formula	space group	method	remark	formation energy from the elements [eV atom⁻¹]
YSc2N3 (yttrium scandium nitride)	#12	PBE	-	-1.78
PdPtGe (palladium platinum germanide)	#6	PBEsol	-	-0.50
WMoN2	P63/mmc	PBE	-	-0.35
sulvanite-type TaCu3Se4	-	r2SCAN+rVV10	doubtful: it includes the strain energy of another functional's geometry	-0.57